First-principles data

Within PBEsol, the band of the rock of CH2 bonded to C and O (the highest in wavenumber of 3 such; one mode per cell) at the reacting site after the step O-HfCl3* + glycol → O-HfCl2(OCH2CH2OH)* + HCl (earlier: HfCl4 binds at O-H and loses Cl as HCl) on α-cristobalite SiO2(101) surface with 4.9 single silanol groups per nm² (lateral cell size 1.6 nm²) (remark: not checked against measurements; another conformer than in r2SCAN+rVV10; the product may have lower forms; rough, from few k-points) is found to have an infrared band strength per cell, summed over the two in-plane axes of 130 km/mol.